crystal  space group  functional  split-off energy of the valence edge in r2SCAN [eV]  spin splitting at the valence edge in r2SCAN [meV]  linear coefficient of the valence edge's spin splitting in r2SCAN [eV Å]  share of Rashba's pattern in the valence edge's spins in r2SCAN [%]  share of the valence edge's spins on one axis in r2SCAN [%]
indium gallium arsenide InGaAs2  Pmc21  r2SCAN with spin-orbit coupling  0.337  0.000  0.35  89  82